scalar-relativistic r²SCAN predicts that an isolated pair of neutral Li and N atoms (lowest electronic state found, classical scattering by the repulsive part of the potential, N striking Li at rest, by laboratory energy) (remark: not checked against measurements) has a nuclear stopping cross section (at 302 eV) of 99.5 eV Å², a nuclear stopping cross section (at 905 eV) of 133 eV Å², a nuclear stopping cross section (at 3018 eV) of 150 eV Å² and a nuclear stopping cross section (at 9055 eV) of 123 eV Å².
rev-vdW-DF2//r²SCAN+rVV10 gives the etch step (*Si)3Si(OH) + HBr(g) → (*Si)3SiBr + H2O(g) (HBr replacing OH) on OH-terminated Si(111) (one OH per top-layer Si) (1.15 nm² surface cell) (remark: r2SCAN+rVV10 missed its lab check on barriers; a higher saddle may lie on the way; the saddle covers only a later part of the step) an activation barrier (from the start of the path) of 0.48 eV and a transition-state energy (relative to the separated reactants) of -0.17 eV.
r²SCAN on HSE06 geometries gives V_Sr-H_i in tetragonal SrTiO3 (charge 0, spin 1/2, about C1 symmetry, nucleus: O with 2 Ti at 1.90 to 2.06 Å and 2 Sr at 2.56 to 2.72 Å, 2.66 Å from the atom with the most spin) (remark: this charge is never the stable one; some of the distortion may be the host's own; in a test radical the isotropic part was over 25% off the all-electron value) an isotropic ¹⁷O hyperfine coupling a of -13.2 MHz and an axial ¹⁷O hyperfine coupling b (A∥ = a + 2b) of -13.7 MHz.
vdW-DF2 gives adsorbed GaBr3 on bare Cu(111) (intact molecule, surface coverage 1.14 nm^-2) (remark: the same calculation in r2SCAN+rVV10 missed its lab check; counts from the monomer, though the vapour can be largely dimers; at best metastable, as a reacted form is lower in r2SCAN+rVV10) an adsorption energy (negative if bound) of -1.30 eV.
ωB97M-V//ωB97X-D3(BJ) gives the dissociation of MnF3⁻ into MnF2 and F⁻ in the gas phase (remark: not checked against measurements) a dissociation energy at 0 K of 3.30 eV.
DD-PBE0 gives vacant O site in amorphous In–Ga–Zn oxide (In:Ga:Zn = 1:3:2) (168-atom model no. 8, E_F = E_CBM, chemical potential from ½O2) (remark: a learned potential made the glass; not checked against measurements) a formation energy at the most stable site (charge +2) of 3.71 eV and a formation energy at the most stable site (charge 0) of 2.94 eV.
rev-vdW-DF2 predicts that scission of chemisorbed SiHN(CH3)2 into adsorbed N(CH3)2 and adsorbed SiH on CsCl-type RuSi(110) with Ru/Si termination (remark: not checked against measurements) has a reaction energy (each species adsorbed separately) of 0.96 eV.
ωB97M-V/SMD//B3LYP-D4 with 12 explicit outer waters gives the reaction [Ga(C2H7O7P2)(H2O)4]²⁺ ⇌ [Ga(C2H6O7P2)(H2O)4]⁺ + H⁺ in aqueous solution (ligand, in any protonation state: 1-hydroxyethane-1,1-diphosphonate) (remark: this method missed its lab check; the method's mean absolute error on like measurements is 1.6 log units) a pKa at 25 °C of -2.2 and a standard Gibbs energy of reaction at 25 °C of -12.7 kJ/mol.
r²SCAN+rVV10 predicts that the reaction P-O + NH3 → P-NH2 + H-O of one molecule with one P-O bond in phosphosilicate glass (PSG) with P:Si = 1:8 (Si32P4O74 model) (breaking one 1.59 Å bond, chosen for its low saddle-point energy, between an attacked P with 4 O ligands and a leaving O linking 2 P at an angle of 132°) (remark: the glass is a bond-switching model) has a zero-point correction to the energy of the molecule beside the bond before it reacts (relative to the free gas and the empty glass) of 0.10 eV and a zero-point correction to the reaction energy (from the free gas and the empty glass) of 0.12 eV.
PBEsol on HSE06 geometries gives the point defect C_N in h-BN (at the measured lattice, charge 0, spin 1/2, about D3h symmetry, nucleus: C with 3 B at 1.51 Å, part of the defect and with the most spin) an isotropic ¹³C hyperfine coupling a of 20.2 MHz, an axial ¹³C hyperfine coupling b (A∥ = a + 2b) of 46.8 MHz and a net spin on the atom (in its Voronoi cell) of 0.523 electrons.
CCSD(T)//ωB97X-D3(BJ) gives the gas-phase dissociative ionization e⁻ + OsO2 → OsO + O⁺ + 2 e⁻ (remark: not checked against measurements; some of this molecule's thresholds have a large triples correction; a ground state's spin is unsure; lacks the spin-orbit correction) a thermochemical threshold energy at 0 K of 19.99 eV.
HSE06 hybrid DFT gives an O atom (bonded to 2 Si at 1.62 to 1.64 Å with an angle of 148°; 4.3 Å from the defect's centre; 1.0 Å into the amorphous SiO2 from the interface) at interstitial H (charge +1; 2.6 Å into the Si from the interface) in a stack of SiO2-on-silicon system with (111) substrate orientation (remark: one small model of the interface) an intrinsic-atomic-orbital (IAO) charge of O (ground state) of -0.91 e.
PBEsol on r²SCAN geometries predicts that the model's only O atom bonded to two Hf in the amorphous HfO2 in a stack of amorphous HfO2 between Pt(111) electrodes (remark: atoms' shifts narrowly missed their lab check; one small model of the interface; the stack has a lower, rebuilt form; the shift's zero is unsure by a few tenths of an eV) has an initial-state O 1s binding-energy shift (relative to the mean line 3 to 5.5 Å from the metal in the amorphous HfO2) of -0.19 eV.
PBE0-D3(BJ)//ωB97X-D3(BJ) gives the electron-impact fragmentation of Al(OH)2 gas into the positive ion Al(OH)⁺ and the negative ion OH⁻ (remark: not checked against measurements) a thermochemical threshold energy at 0 K of 10.67 eV.
HSE06 on r²SCAN+rVV10 geometries predicts that Mg:HfO2 in the non-polar Pbcn phase, with Mg on 3.12% of cation sites and compensating V_O on 1.56% of O sites (Hf31MgO63 SQS supercell, one configuration, matched to the polar phase's (111) plane at +3% biaxial strain, own lowest-energy orientation) (remark: not checked against measurements) has a theoretical band gap (counting any defect levels) of 5.66 eV.
r2SCAN meta-GGA predicts that an O atom (bonded to 1 In, 1 Ga and 2 Zn; 2.50 Å from the defect) at interstitial H (charge -1; as H on metal; nearest metals In at 1.8 Å, Zn at 2.1 Å, In at 2.8 Å, Ga at 3.1 Å and Zn at 3.3 Å) in amorphous InGaZnO4 (cooled at 270 K/ps) (remark: such values missed their lab check; a learned potential made the glass; usually not the lowest form at this charge; includes a lasting rearrangement of the glass) has a quadrupole coupling C_Q of ¹⁷O of -3.66 MHz and a field-gradient asymmetry η of 0.55.